Simulation summary

PBEsol gives MgLa₂SnO₆ (space group R-3, rhombohedral) (uniaxial strain ∥ [0001]: +0.8%) a lowest optical phonon at the zone centre (negative if imaginary) of -57.57 cm⁻¹, a mean electronic relative permittivity of 4.675, a long-wavelength refractive index (mean over directions) of 2.162 and a birefringence (extraordinary less ordinary index) of -0.081.
HSE06 gives ZnY₂GeO₆ (space group R-3, rhombohedral) a computed band gap of 5.61 eV.
PBEsol predicts that MgHf₃C (space group Pm-3m, cubic) has a Drude plasma energy (mean over directions) of 3.884 eV, a resistivity times mean free path, ρλ (mean over directions) of 16.18 10⁻¹⁶ Ω m², a Poisson's ratio (Hill average) of 0.215, a longitudinal speed of sound in a polycrystal of 5.073 km/s, a transverse speed of sound in a polycrystal of 3.055 km/s and an elastic Debye temperature of 382.8 K.
BLYP predicts that YTlPbI₆ (space group P312, trigonal) (remark: doubtful) has a hole mass (harmonic mean over directions) of 2.006 m_e.
SevenNet-l3i5 (machine-learned potential) gives TaV₂MoO₆ (space group R3, rhombohedral) (remark: without LO-TO splitting) a highest zone-center phonon of 686 cm-1.
PET-OMAD-S (machine-learned potential) predicts that ordered GaP₀.₂₅As₀.₅Sb₀.₂₅ (space group P-42m, tetragonal) has a shear modulus (Hill average) of 37.38 GPa, a Young's modulus (Hill average) of 93.37 GPa, an elastic constant C11 of 96.52 GPa, an elastic constant C12 of 43.71 GPa, an elastic constant C13 of 45.47 GPa and an elastic constant C33 of 95.26 GPa.
WC gives Sc₂InC (space group R-3m, rhombohedral) a volume of 18.1 Å³/atom.
r2SCAN predicts that ordered Sr₁.₅Ca₀.₅Li (space group P4/mmm, tetragonal) has a volume of 42.6 Å³/atom.